DFT results

[HSE06 (relaxed in HSE06) + transition-state theory with r²SCAN prefactors] low-density a-InGaZnO4 (4.75 g/cm³) with interstitial H, model 7 (168 atoms/cell) (remark: a learned potential made the glass; the activation energy is too high, to judge by measurements): log10 of the defect's diffusivity in cm²/s (charge +1, at 100 °C) = -22.4, log10 of the defect's diffusivity in cm²/s (charge +1, at 200 °C) = -17.8, log10 of the defect's diffusivity in cm²/s (charge +1, at 300 °C) = -14.9, log10 of the defect's diffusivity in cm²/s (charge +1, at 400 °C) = -12.8